Calculated properties

DD-PBE0 gives F occupying the oxygen site in underdense a-InGaZnO4 (ρ = 5.53 g cm⁻³) (O site originally coordinated by Ga (1.87 Å) and three In (2.11, 2.24, 2.42 Å), EF at the CBM, referenced to ½F2 and ½O2) (remark: a learned potential made the glass; not checked against measurements; one site in one model; includes a lasting rearrangement of the glass) a formation energy of the defect in the +1 charge state of -0.40 eV and a formation energy of the defect in the -1 charge state of 0.59 eV. LAK on r2SCAN geometries predicts that a Zn atom (bonded to 4 O at 1.91 to 2.05 Å) in a-InGaZnO (In:Ga:Zn = 2:1:1) (pristine structure from quench run 4) (remark: such values missed their lab check; a learned potential made the glass) has a nuclear quadrupole coupling constant C_Q of ⁶⁷Zn of 31.9 MHz. r2SCAN+rVV10 gives a metal-ferroelectric-metal stack of (001)-oriented Pca2_1 ZrO2 and Ni-terminated NiSi2(001) at zero bias (8 cation planes thick, fluorite-type NiSi2 strained to fit the film, abrupt single-domain model, polarization counted from cubic fluorite, planes counted from the interface that the polarization points away from) (remark: not checked against measurements; the electrode is strained by up to 5.8%) a layer-averaged cation Bader charge (cation layer 7) of 2.68 e and a layer-averaged cation Bader charge (cation layer 8) of 2.46 e. transition-state theory on rev-vdW-DF2//r2SCAN+rVV10 gives the reaction BCl3 → BCl2* + Cl* on bare Si0.5Ge0.5(100) slab whose surface dimers are buckled with p(2×2) periodicity (1.22 nm² surface unit cell, gas-phase pressure of 10 Pa) (remark: this method missed its lab check on sticking probabilities; no saddle was found; one random arrangement of the alloy; the product can fall back, so it assumes a further step that takes 1 s) a log10 of the site-normalized net reaction rate in s⁻¹ at 150 °C, with competing channels neglected of 4.4, a log10 of the site-normalized net reaction rate in s⁻¹ at 250 °C, with competing channels neglected of 2.9, a log10 of the site-normalized net reaction rate in s⁻¹ at 350 °C, with competing channels neglected of 0.6 and a log10 of the site-normalized net reaction rate in s⁻¹ at 450 °C, with competing channels neglected of -1.1. r²SCAN gives Si-terminated C49 TiSi2(010) with a flat, clean surface (cleavage plane chosen to leave the surface layer 1.99 Å above the adjacent (Ti) layer, primitive (1×1) cell) (remark: not checked against measurements) an electron interband reflection coefficient of 0.03. LAK on r2SCAN geometries predicts that Mg-substituted GaAs (F-43m, 1.56% Mg occupancy on the Ga site, 3.4×10²⁰ cm⁻³) (periodically doped with neutral impurities, r2SCAN cell parameters from before doping, excluding SOC) (remark: not checked against measurements) has a band velocity at the Fermi surface normalized to the undoped band's (corrected for the dopant array's band folding) of 0.96, an unfolded spectral weight at the Fermi level of 95 %, a Mg band character at EF of 0.4 % and a projected weight of the undoped band on the atom to be replaced, at the Fermi surface of 0.4 %. r2SCAN+rVV10 gives the reaction aniline → NHPh* + H* (by N-H scission) on hydroxylated monoclinic ZrO2(-111), with 4.5 bridging OH per nm² (1.33 nm² cell) (remark: not checked against measurements) an adsorbed-product state energy with respect to the isolated reactants of -0.79 eV. r2SCAN+rVV10 gives the etch step (*O)3SiF + HF(g) + HF(g) → (*O)2SiF2 + *OH + HF(g) (HF breaking the Si-O back bond, with a second HF as the proton's relay) on α-cristobalite SiO2(101) with 4.9 F per nm² (1.63 nm² cell) (remark: this method missed its lab check on barriers) an activation barrier relative to the adsorbed reactants of 0.95 eV, a transition state energy ETS referenced to the free reactants of 0.20 eV and a reverse barrier from the adsorbed products of 0.53 eV. ωB97X-D3(BJ) predicts that gaseous GaH3⁻ (doublet, anion of: gallium trihydride) has a ZPE correction of 0.452 eV. DD-PBE0 on HSE06 geometries predicts that a V(Hf) center in hafnon (hafnium orthosilicate) (charge -1, spin 1/2, about C1 symmetry, nucleus: Si with 4 O at 1.58 to 1.66 Å, 3.24 Å from the atom with the most spin) (remark: this charge is never the stable one) has a site spin magnetisation (Voronoi-cell integration) of -0.001 electrons. LDA gives wurtzite GaN alloyed with Zn and Si at 16.7% and 16.7% of the cation sites, respectively ((0001) film, in-plane biaxial strain 0%, a single quasi-random Ga32Zn8Si8N48 configuration) (remark: not checked against measurements) a thickness-mode electromechanical coupling coefficient kt² of 1.5 %. one-shot HSE06 on r2SCAN+rVV10 orbitals and geometries gives a free-standing (111) film of 5 cation layers cut from polar orthorhombic (Pca21) Hf0.5Zr0.5O2 (polar axis c, Hf and Zr in alternate planes, with 2 × (OH⁻ added on the positive face and H⁺ added on the negative face) per 45 Å² cell) (remark: not checked against measurements; it may have no barrier to the lower form; sensitive to the arrangement of H; only metastable; the k-mesh can miss a band edge) an ionisation energy of the positively polarised face of 6.48 eV, an IP on the negative side of the polarization of 6.20 eV, an electron affinity of the positive polar surface of 1.24 eV, a P− surface electron affinity of 0.96 eV and a calculated bandgap energy (counting any surface states) of 5.24 eV. HSE06 on r2SCAN geometries gives an In atom (neighbours O at 2.09, 2.11, 2.15, 2.15 and 2.31 Å; nearest metal In at 3.09 Å; 2.41 Å from the defect) at an O vacancy (charge +1; the missing O was bonded to 3 In; nearest metals In at 2.3 Å, In at 2.4 Å, In at 2.8 Å, In at 3.0 Å and In at 3.2 Å) in amorphous In-Zn-O with In:Zn = 5:1 (remark: not checked against measurements; a learned potential made the glass; it may ionize in a larger cell; this method's Ga and In couplings were 30 to 70% too small in two measured radicals; the isotropic part lacks core polarization; this form is never the stable one in HSE06) an isotropic part of the ¹¹⁵In hyperfine tensor of 253 MHz, an A_min(¹¹⁵In) (hyperfine principal value of smallest magnitude) of 241 MHz, a principal hyperfine parameter Aii of ¹¹⁵In (second largest in magnitude) of 243 MHz and a ¹¹⁵In hyperfine coupling tensor principal component (largest in magnitude) of 274 MHz. RPBE on r2SCAN geometries predicts that a Ni(W) center in tungsten semicarbide (#162) (Δμi ≤ 0 and vacancy E_f ≥ 0 as the only bounds on the rich limits, no limits from other compounds) (remark: not checked against measurements) has a defect formation energy of dissolved Ni, W-rich chemical potentials, bulk Ni reference of 0.54 eV and a defect formation energy of dissolved Ni, C-rich chemical potentials, bulk Ni reference of 0.49 eV. LAK on r2SCAN geometries gives an O atom (bonded to 4 In at 2.11 to 2.36 Å) in a-InGaZnO (In:Ga:Zn = 10:1:1) (pristine structure from quench run 4) (remark: such values missed their lab check; a learned potential made the glass) an oxygen-17 quadrupolar coupling C_Q of 2.51 MHz. ωB97X-D3(BJ) predicts that gaseous Rh(O)H (name: hydridooxorhodium) has a harm. freq. (mode 1/3, ascending) of 515 cm-1, a harm. freq. (mode 2/3, ascending) of 944 cm-1 and a harm. freq. (mode 3/3, ascending) of 2073 cm-1. PBE0-D3(BJ)//ωB97X-D3(BJ) predicts that gaseous Ni(dmamp)2 (name: bis(1-dimethylamino-2-methyl-2-propoxo)nickel) (remark: not checked against measurements) has an ionisation energy (vertical) of 6.33 eV, a first adiabatic ionization energy of 6.03 eV, an adiabatic EA of 0.20 eV and a vertical detachment energy (VDE) of the anion of 0.58 eV. rev-vdW-DF2 predicts that P in place of one W atom 2.2 Å below the W(110) surface (remark: this method missed its lab check on pure metals) has an E_subst for P replacing W, with μ(P) = E(PH3, gas) − (3/2)E(H2, gas) and μ(W) = E(solid W) per atom of 1.10 eV and a segregation energy relative to the equivalent site 4.4 Å below the surface (negative if this site is favored) of 0.19 eV. HISS predicts that a F(C) center in diamond (carbon) (total magnetic moment 1 μB for q = 0 and 2 μB for q = -1) (remark: may be a broken-symmetry spin state; this method missed its lab check) has a (-/0) CTL above the VBM of 4.19 eV and a (-/0) CTL below the CBM of 1.83 eV. ωB97M-V//r2SCAN+rVV10 predicts that the reaction Hf* + 4 F* + 4 Zn(C2H5)2(g) → Hf vacancy + Hf(C2H5)4(g) + 4 ZnF(C2H5)(g) at a top Hf atom (originally bonded to 6 F) on (100)-oriented HfF4 surface (1.52 nm^2 surface supercell) (remark: r2SCAN+rVV10 missed its lab check on which materials etch) has an overall reaction energy, normalised to the number of atoms removed of 8.58 eV. transition-state theory on RPBE//r2SCAN+rVV10 gives the reaction BH3(g) → BH2* + H* (dissociative adsorption; BH2 goes to the Si rest atom and H to the Si adatom) at an adatom and the nearest rest atom (bare Si and bare Si) on clean silicon (111) surface with a 2×2 array of adatoms (periodic surface cell, 1.54 nm²) (remark: r2SCAN+rVV10 missed its lab check on barriers) a base-10 logarithm of the rate constant (s⁻¹) at 400 °C, with the adsorbed state as the initial state of 7.2, a base-10 logarithm of the rate constant (s⁻¹) at 600 °C, with the adsorbed state as the initial state of 8.4, a base-10 logarithm of the rate constant (s⁻¹) at 800 °C, with the adsorbed state as the initial state of 9.1 and a base-10 logarithm of the rate constant (s⁻¹) at 1000 °C, with the adsorbed state as the initial state of 9.6. B2GP-PLYP-D3(BJ)//ωB97X-D3(BJ) predicts that the gas-phase dissociative ionization e⁻ + SeEtCl → SeEt + Cl⁺ + 2 e⁻ (remark: not checked against measurements) has a thermodynamic threshold (T = 0 K) of 15.49 eV. ωB97M-V without VV10//ωB97X-D3(BJ) predicts that gaseous SnF2(NH2) (name: amidodifluorotin) (remark: not checked against measurements) has an average static electronic dipole polarizability of 7.73 Å^3. r2SCAN-D4/SMD//B3LYP-D4 gives the cleavage of the Ga–N bond by H2SO4 in water for the Ga(OH)2(H2O)-NHGa(OH)2(H2O) cluster model of GaN (3 additional explicit water molecules, 1 M preassociated etchant, incoming ligand binds to the metal first) (remark: this method missed its lab check; includes the metal's uptake of water; the metal may hold too few waters; forms with a further bridge, which can be much lower, were left out) a ΔGRC relative to isolated reactants (T = 25 °C) of -40.4 kJ mol⁻¹, a Gibbs energy with respect to the infinitely separated reactants of the intermediate with the bond intact and a new group other than water coordinated to the metal at 25 °C of -68.7 kJ mol⁻¹, a ΔG(isolated reactants → transition state 2) for cleavage of the Ga–N bond at 25 °C of -1.0 kJ mol⁻¹ and a product-complex free energy at 25 °C, referenced to the free reactants of -72.1 kJ mol⁻¹. harmonic transition-state theory on optB88-vdW//rev-vdW-DF2 gives the reaction CHCHC* → CHC* + CH* on Ru(0001) (remark: the same calculation in rev-vdW-DF2 missed its lab check on barriers) a decadic logarithm of the forward rate coefficient in s⁻¹ at 200 °C of 3.9, a decadic logarithm of the forward rate coefficient in s⁻¹ at 300 °C of 5.6, a decadic logarithm of the forward rate coefficient in s⁻¹ at 400 °C of 6.8 and a log10 of the site-normalized backward rate constant in s⁻¹ at unit coverages, 300 °C of 2.4. r2SCAN+rVV10 with HSE06 band edges gives a Sn(Cd) center in greenockite (cadmium(II) sulfide) (μi = μi(pure element) for every species) (remark: not checked against measurements) an E_form (EF at midgap) of 0.99 eV and a defect charge state q (EF at midgap) of 2 e. transition-state theory on HSE06-D3(BJ)//r2SCAN+rVV10 predicts that the reaction O-H* + Ru(dmpd)2 → O-Ru(dmpd)* + Hdmpd (Ru(dmpd)2 = bis(2,4-dimethylpentadienyl)ruthenium) on amorphous WO3 with 4.1 OH per nm² (a model of tungsten's native oxide) (1.46 nm² cell, gas at 10 Pa) (remark: r2SCAN+rVV10 missed its lab check on sticking probabilities; a lower path may exist; one patch of a glass that a learned potential made; the saddle may be that of another motion) has an Arrhenius activation energy at 250 °C, relative to the adsorbed state of 0.16 eV, a decadic logarithm of the rate coefficient in s⁻¹ for reaction out of the adsorbed state at 250 °C of 11.6, a decadic logarithm of the reverse reaction rate constant, k in s⁻¹, at 250 °C of 10.6 and a log10 of the reaction probability per impingement at T = 250 °C of 0.0. r²SCAN predicts that P substituting for Si at the coincidence interface of B20 CoSi(001) with Ti-terminated TiN(111) (substituting on the most open Si site, one solute atom per 1.15 nm², matched at 6:15 surface cells, rotated by 0°, TiN strained by 1.5% and -2.4%) (remark: not checked against measurements; an idealized interface, with no sites tried inside the TiN; the host has moments that may be an artifact; the interface was relaxed in a higher electronic state) has a ΔE_seg from a substitutional site in bulk CoSi (negative = attractive) of -0.44 eV. r2SCAN+rVV10 predicts that H2 adsorbed on β-Si3N4(0001) with 6.0 OH and 6.0 NH per nm², carrying the product of Mo(CO)6 → Mo(CO)5* + CO (1.50 nm² cell) (remark: not checked against measurements; the slab has a lower form) has an adsorption energy of the intact molecule, negative when bound of -0.09 eV. PBEsol gives zinc blende GaN with Ge on 6.25% of the cation sites and compensating vacancies on 2.08% of the cation sites (stress-free, one quasi-random Ga44Ge3N48 cell) (remark: not checked against measurements) an energy relative to the wurtzite phase of 15.7 meV per formula unit. ωB97X-D3(BJ) gives gaseous Ni(EtCp)H⁺ (doublet, cation of: (ethylcyclopentadienyl)hydridonickel) a shortest Ni–C bond length (central atom to ligand) of 2.018 angstrom, a center-to-ligand d_max(Ni–C) of 2.173 angstrom, a Ni–H distance (center to ligand) of 1.467 angstrom and a EtCp-Ni-H angle of 115 degrees. ωB97X-D3(BJ) gives the gas-phase abstraction Al(CH3CH(CH3)O)(CH3)2 + OH → Al(CH3C(CH3)O)(CH3)2 + H2O a Hirshfeld charge q(Al) in the first product of 0.62 e, an O-H distance (new bond, second product) of 0.96 angstrom, a MBO(O–H) for the new bond in the second product of 1.00 and a Hirshfeld partial charge q(O) in the second product of -0.33 e.